{"compound": "Na4GeO4", "space_group": "P-1", "method": "r2SCAN meta-GGA", "density ρ [g/cm^3]": 3.14, "energy relative to competing phases [meV per atom]": -123, "crystal binding energy relative to isolated atoms [eV/atom]": 4.05}
{"compound": "PtS", "space_group": "P42/mmc", "method": "r2SCAN meta-GGA", "density ρ [g/cm^3]": 10.10, "energy relative to competing phases [meV per atom]": -124, "crystal binding energy relative to isolated atoms [eV/atom]": 4.86, "observed": "density 10.25 g/cm³ (tetragonal, 298 K), cohesive energy 4.83 eV per atom"}
{"compound": "K2CaP2O6", "space_group": "C2/m", "method": "r2SCAN meta-GGA", "density ρ [g/cm^3]": 2.82, "energy relative to competing phases [meV per atom]": -7, "crystal binding energy relative to isolated atoms [eV/atom]": 5.17}
{"compound": "Na2MgGeTe4", "space_group": "I-42m", "method": "r2SCAN meta-GGA", "density ρ [g/cm^3]": 4.50, "energy relative to competing phases [meV per atom]": 34, "crystal binding energy relative to isolated atoms [eV/atom]": 2.83}